Calculated properties

formula & symmetry & system & method & remark & result \\
\hline
monoclinic P21/c HfO$_{2}$ co-doped with Sr (6.25%) and Ta (12.5%) on the cation sublattice & - & 0 GPa, Hf$_{26}$Ta$_{4}$Sr$_{2}$O$_{64}$ quasirandom supercell, single configuration & r²SCAN+rVV10 & - & average Bader charge per Ta atom 3.02 e; average Bader charge per Hf atom 2.72 e; average Bader charge per Sr atom 1.58 e; average Bader charge per O atom -1.34 e \\
dissociation of the IrO(1,3-cyclohexadiene) adsorbate into Ir(1,3-cyclohexadiene)* and O* on Ir(100) & - & chd: 1,3-cyclohexadiene & rev-vdW-DF2 & this method missed its lab check & activation barrier relative to the adsorbed reactant 0.60 eV \\
niobium nitride (NbN) & P-6m2 & point defect $\mathrm{Pd_{Nb}}$, element-rich limits at μ$_{i}$ = μ$_{i}$(pure element) or where a vacancy formation energy reaches zero, other compounds neglected & PBEsol on r²SCAN geometries & not checked against measurements & dissolution energy of Pd from bulk Pd (Nb-rich) 3.85 eV; dissolution energy of Pd from bulk Pd (N-rich) 1.19 eV \\
tetragonal (P4mm) PbZr$_{0.5}$Ti$_{0.5}$O$_{3}$(001) sandwiched between short-circuited Ir(001) electrodes & - & 17 cation planes thick, ending in PbO, ordered alloy, fcc Ir strained to fit the film, abrupt single-domain model & PBEsol on r²SCAN+rVV10 geometries & the same calculation in HSE06 missed its lab check & electron Schottky barrier height with polarization pointing away from the interface 1.17 eV; electron barrier height for polarization directed toward the interface 1.24 eV; depth of the valence-band maximum below the electrode Fermi level (P away from the interface) 1.22 eV; hole barrier Φ$_{h}$ at the interface with positive bound polarization charge 1.15 eV \\
anatase TiO2 with 1 Sc for Ti and 1 P for Ti in 16 formula units & - & lowest arrangement found, stress-free, space group P1, the ideal anatase cell's axes a ≤ b, single domain at 0 K and fixed strain & DFT (PBEsol) & the same calculation in r2SCAN+rVV10 missed its lab check; the cell is polar, so this may be a frozen ferroelectric's response & mean static relative permittivity 65.4; static ε$_{r}$ (E ∥ a) 81.9; static κ along the b axis 89.5; static permittivity parallel to the c axis 24.7 \\
zinc blende Si$_{0.5}$Ge$_{0.5}$ & - & point defect $\mathrm{Mn_{Si}}$, an ordered alloy, charge -1, spin 2, about Cs symmetry, nucleus: Ge with 3 Si at 2.37 to 2.38 Å and 1 Mn at 2.46 Å, 2.46 Å from the atom with the most spin & r²SCAN on HSE06 geometries & may be spin-contaminated & Voronoi spin population of the atom 0.018 electrons \\
amorphous In-Ga oxide (In:Ga = 1:1) & - & Ga atom (neighbours O at 1.86, 1.94, 1.94, 1.97 and 1.99 Å; nearest metal Ga at 2.97 Å), defect-free, quenched sample 6 & r²SCAN ΔSCF & not checked against measurements; a learned potential made the glass & core-electron binding energy shift ΔCEBE of Ga 2p from the Ga mean in the defect-free film 0.13 eV \\
F-terminated m-HfO$_{2}$(-111) (18.3 F nm⁻²) & - & surface F atom (bonded to Hf, and to B of the adsorbate; 0.5 Å below the adsorbate-free surface's top heavy atom) beside intact adsorbed BF3, 0.76 nm⁻² coverage & r²SCAN on r²SCAN+rVV10 geometries & the surface is metastable, as it has a lower form; a bond of the surface opens & ground-state QTAIM charge of F -0.78 e; Q$_{Bader}$ of F (final state, incl. core-hole charge) -0.03 e \\